Computed values

Q: What does ωB97M-V//ωB97X-D3(BJ) give for the gas-phase dissociative electron attachment e⁻ + MeNH2 → CH3⁻ + NH2 (parent molecule: methylamine) (remark: not checked against measurements)?
A: The 0 K thermochemical threshold energy is 3.53 eV.